Formula, Space group, Case, expt., Functional, Remark, Result
niobium diarsenide, "C2/m, No. 12", "biaxial ε∥ = +1.5%, (100) plane", -, r2SCAN, -, lowest optical phonon frequency at Γ (imaginary shown as negative) 129.3 cm^-1
barium strontium hafnium oxide (BaSr₂Hf₃O₉), "P4/mmm, No. 123", -, -, MACE-MPA-0+D3(BJ) (machine-learned potential), -, lowest optical phonon frequency at Γ (imaginary shown as negative) 19.59 cm^-1
CdZn₅S₃Te₃, "P3m1, No. 156", -, -, PET-OMAD-S (machine-learned potential), -, lowest optical phonon frequency at Γ (imaginary shown as negative) 23.16 cm^-1; average κL at 300 K 2.626 W/m·K; lattice thermal conductivity perpendicular to the c axis at 300 K 3.362 W/m·K; c-axis lattice thermal conductivity at 300 K 1.154 W/m·K; directionally averaged lattice thermal conductivity at 300 K without isotope scattering 2.695 W/m·K
strontium magnesium sulfide (Sr₂MgS₃), "P-3m1, No. 164", -, -, r2SCAN, -, lowest optical phonon frequency at Γ (imaginary shown as negative) 90.80 cm^-1
Zr3SSe5, P3m1, -1% biaxial strain in the (0001) plane, -, r2SCAN+D3(BJ), -, lowest optical phonon frequency at Γ (imaginary shown as negative) 21.60 cm^-1
ordered Zn₁.₅Cd₀.₅GaPN₄, "P1, No. 1", -, -, HSE06, -, lowest optical phonon frequency at Γ (imaginary shown as negative) 108.9 cm^-1
Mg-Ti-Ga compound MgTiGa₂, "P4/mmm, No. 123", uniaxially strained by -0.8% along [001], -, PBEsol, -, lowest optical phonon frequency at Γ (imaginary shown as negative) 144.8 cm^-1
Cr-Ir compound Cr₂Ir, "Cmcm, No. 63", sheared by +1.12% between the [100] and [010] axes, -, PBEsol, -, lowest optical phonon frequency at Γ (imaginary shown as negative) 104.4 cm^-1
MgLa2Zn3Al4, P-4m2, -, -, PBEsol, -, lowest optical phonon frequency at Γ (imaginary shown as negative) 80.51 cm^-1; phonon-limited in-plane resistivity ρab at 300 K 18.24 μΩ·cm; phonon-induced electrical resistivity in the c direction at 300 K 38.09 μΩ·cm; total EPC strength λ 0.301; average distance an electron travels between collisions at 300 K 9.696 nm
CoNi2Ga, P4/mmm, -3% uniaxial strain along [001], -, HSE06, doubtful, lowest optical phonon frequency at Γ (imaginary shown as negative) 130.1 cm^-1
orthorhombic BeSiN2, Pna21, -0.8% biaxial strain in the (001) plane, -, PBEsol, -, lowest optical phonon frequency at Γ (imaginary shown as negative) 286.6 cm^-1; average high-frequency dielectric constant 4.597; direction-averaged n(0) 2.144
PbCdSTe, "R3m, No. 160", -, -, PBEsol, -, lowest optical phonon frequency at Γ (imaginary shown as negative) 38.71 cm^-1
Mo2RuNi, P4/mmm, -, -, MACE-MPA-0 (machine-learned potential), -, lowest optical phonon frequency at Γ (imaginary shown as negative) 114.9 cm^-1
yuanjiangite (AuSn), -, -, "resistivity 10 μΩ cm (nickel arsenide structure, 298 K, approximate), resistivity 11.1 μΩ cm (298 K)", r2SCAN, -, lowest optical phonon frequency at Γ (imaginary shown as negative) 48.96 cm^-1; phonon-limited in-plane resistivity ρab at 300 K 10.76 μΩ·cm; phonon-induced electrical resistivity in the c direction at 300 K 14.83 μΩ·cm; total EPC strength λ 0.540; average distance an electron travels between collisions at 300 K 9.787 nm
MoPt2-type VPt₂, "Immm, No. 71", "ε_biax = +2% in the (001) plane, all other strains zero", -, PBEsol, -, lowest optical phonon frequency at Γ (imaginary shown as negative) 100.2 cm^-1
sodium silver platinum chloride (NaAgPtCl₆), "P312, No. 149", -, -, PBEsol, -, lowest optical phonon frequency at Γ (imaginary shown as negative) -36.93 cm^-1